Within transition-state theory on ωB97M-V//r²SCAN+rVV10, the reaction O-H* + HfCl4 → O-HfCl3* + HCl at a full inhibitor layer of butyltrihydroxysilane (bound by Si(nBu)(OH)3 + H* → SiC4H11O2* + H2O; 2.8 per nm²), less one molecule per cell, on a-SiO2 with an OH site density of 4.1 sites/nm² (1.45 nm² cell, gas at 10 Pa) (remark: not checked against measurements; one patch of a glass that a learned potential made; the slab has a lower form; the top may be a constrained point on the way into the layer; with estimated vibrations) is found to have a log10 of the net turnover frequency in s⁻¹ at 150 °C, neglecting competing reactions of 4.1, a log10 of the net turnover frequency in s⁻¹ at 250 °C, neglecting competing reactions of 4.1 and a log10 of the net turnover frequency in s⁻¹ at 350 °C, neglecting competing reactions of 4.1. The reaction Mo(CO)6 → Mo(CO)5* + CO at a full inhibitor layer of butanal (bound by butanal → C4H8O*; 0.9 per nm²) on amorphous Si3N4 with 4.3 NH2 and 4.3 NH per nm² (1.16 nm² cell, gas at 10 Pa) was studied in transition-state theory on ωB97M-V//r²SCAN+rVV10 (remark: not checked against measurements; its edge-sharing tetrahedra may be unusually reactive; one patch of a glass that a learned potential made; the slab has a lower form; with estimated vibrations), where its log10 of the net turnover frequency in s⁻¹ at 150 °C, neglecting competing reactions equals -7.6, its log10 of the net turnover frequency in s⁻¹ at 250 °C, neglecting competing reactions equals -6.3 and its log10 of the net turnover frequency in s⁻¹ at 350 °C, neglecting competing reactions equals -5.3.